Within HSE06 (relaxed in HSE06), oxygen vacancy in low-density amorphous InGaZnO4 (5.53 g/cm³) (168-atom supercell, sample 1) (remark: a learned potential made the glass; not checked against measurements) is found to have a long-range migration enthalpy Em from the ground-state site, q = +2 of 1.51 eV.